Crystal; Symmetry; Theory; μ_N [μ_B]; μ_Co [μ_B]
C32H30CoN2O10; No. 2; r2SCAN+rVV10; 0.03; 2.59